Simulation summary

Within r2SCAN, LaPtSi (space group P213) is found to have an elastic shear modulus of 28.4 GPa, a Young's modulus E of 78.5 GPa, a transverse contraction ratio of 0.38, a crystal density of 8.94 g cm⁻³, a bulk modulus of 113 GPa and an A^U of 0.41.
Within r2SCAN, orthorhombic intermetallic NaEuPd₂Sn₄ (space group Amm2) is found to have an on-site magnetic moment m_Eu of 6.81 μB.
orthorhombic intermetallic MgCuZn (space group Imma) was studied in r2SCAN, where its width of the energy range where the principal components of Re ε differ in sign equals 0.00 eV and its average interband ε₂ between 800 and 2500 nm equals 49.
Pb2Sb2S5 (space group Pnma) was studied in r²SCAN+rVV10, where its E_form equals -0.48 eV/atom.
Within r2SCAN, triclinic Mn₃Se₄ (manganese selenide) (space group P1̄) is found to have an elastic stiffness C11 of 73.4 GPa, an elastic stiffness C12 of 35.3 GPa, an elastic stiffness C13 of 27.1 GPa, an elastic stiffness C22 of 103 GPa, an elastic stiffness C23 of 36.1 GPa and an elastic stiffness C33 of 71.9 GPa.
orthorhombic intermetallic YAu₂Zn₄ (space group Cmmm) was studied in r2SCAN, where its interband ε2 at 0.5 eV equals 85, its interband ε2 at 0.75 eV equals 48, its interband ε2 at 1 eV equals 29, its interband ε2 at 1.25 eV equals 21, its interband ε2 at 1.5 eV equals 17 and its interband ε2 at 2 eV equals 16.
Fe7Al3 (space group C2/m) was studied in r2SCAN, where its calculated Eg equals 0.00 eV.
Sc3Sb2P (space group Fddd) was studied in r2SCAN, where its E_form equals -1.27 eV/atom.
tetragonal Na₃PaF₈ (sodium octafluoroprotactinate) (space group I4/mmm) was studied in GW (G₀W₀@r²SCAN), where its quasiparticle weight at the valence band maximum equals 0.78 and its spectral weight of the quasiparticle peak at the CBM equals 0.76.
monoclinic Sb₂AsS₄Cl (space group C2/m) was studied in r²SCAN+rVV10, where its average partial charge on antimony by Bader partitioning equals 1.29 e, its average partial charge on arsenic by Bader partitioning equals 1.02 e, its average partial charge on sulfur by Bader partitioning equals -0.75 e and its average partial charge on chlorine by Bader partitioning equals -0.59 e.
Within r²SCAN+rVV10, In5Se8 (space group F-43m) is found to have an average atomic basin volume of indium from Bader analysis of 17.6 Å^3 and an average atomic basin volume of selenium from Bader analysis of 32.4 Å^3.
Within r²SCAN+U shifted to the HSE06 gap, monoclinic LiCo(CO₃)(PO₄) (space group P2₁) is found to have a long-wavelength refractive index of 2.02, a clamped-ion dielectric permittivity ε(∞) of 4.09, a RI at 589 nm of 2.22, a long-wavelength refractive-index anisotropy of 0.274, a Δn(589 nm) of 0.368 and a threshold energy for direct absorption of 1 per micrometer of 2.76 eV.
orthorhombic La₂Re₃B₇ (lanthanum rhenium boride) (space group Pcca) was studied in r2SCAN, where its spectral reflectance R(λ) at 450 nm equals 48 %, its spectral reflectance R(λ) at 550 nm equals 49 %, its spectral reflectance R(λ) at 633 nm equals 52 % and its spectral reflectance R(λ) at 650 nm equals 51 %.
orthorhombic Li₂CdSiO₄ (space group Pmn2₁) was studied in r²SCAN+SOC, where its spin splitting ΔEVB equals 0.00 meV and its spin splitting of the conduction band equals 0.00 meV.
Within r2SCAN, CaLaPd5Si2 (space group P4/mmm) is found to have a spectral reflectance R(λ) at 450 nm of 59 %, a spectral reflectance R(λ) at 550 nm of 52 %, a spectral reflectance R(λ) at 633 nm of 57 % and a spectral reflectance R(λ) at 650 nm of 57 %.
hexagonal CaZrSe₃ (calcium zirconium selenide) (space group P6₃/mmc) was studied in r²SCAN+rVV10, where its wavelength of the reflectance dip equals 460 nm and its reflectivity at the dip equals 30 %.
Ti2FeCoIr2Ga2 (space group P-4m2) was studied in r2SCAN, where its N(EF) including spin-orbit coupling equals 0.19 per eV per atom.
hexagonal RbAmO₂(CO₃) (space group P6₃/mmc) was studied in r2SCAN, where its elastic shear modulus equals 19.7 GPa, its Young's modulus E equals 49.7 GPa, its transverse contraction ratio equals 0.26, its crystal density equals 5.80 g cm⁻³, its bulk modulus equals 24.4 GPa and its A^U equals 1.7.
tetragonal intermetallic CuAg₂Au (space group I4/mmm) was studied in r2SCAN, where its interband ε2 at 0.5 eV equals 88, its interband ε2 at 0.75 eV equals 27, its interband ε2 at 1 eV equals 9.9, its interband ε2 at 1.25 eV equals 4.8, its interband ε2 at 1.5 eV equals 2.6 and its interband ε2 at 2 eV equals 2.4.
Within r²SCAN+U, orthorhombic HgCoPu₂O₈ (mercury cobalt plutonium oxide) (space group Cmmm) is found to have a me* along c of 1.7 m₀ and a me* along a of 7.8 m₀.
Y2Pt5Ga4 (space group Fmmm) was studied in r2SCAN, where its spectral reflectance R(λ) at 450 nm equals 45 %, its spectral reflectance R(λ) at 550 nm equals 49 %, its spectral reflectance R(λ) at 633 nm equals 53 % and its spectral reflectance R(λ) at 650 nm equals 54 %.
Within r2SCAN, YCu2Al4 (space group Pnma) is found to have an Y 4d partial density of states at the Fermi level per eV per Y atom of 0.57, a Cu 3d partial density of states at the Fermi level per eV per Cu atom of 0.058 and an Al 3p partial density of states at the Fermi level per eV per Al atom of 0.22.
Within r2SCAN, tetragonal intermetallic MgAl₂ (space group I4₁/amd) is found to have an elastic shear modulus of 32.7 GPa, a Young's modulus E of 84.6 GPa, a transverse contraction ratio of 0.29, a crystal density of 2.43 g cm⁻³, a bulk modulus of 67.6 GPa and an A^U of 0.21.
monoclinic SrAgSbSe₃ (space group P2₁/m) was studied in r²SCAN+rVV10, where its centre of gravity of the occupied Se 4p states with respect to the top of the valence band equals -2.50 eV.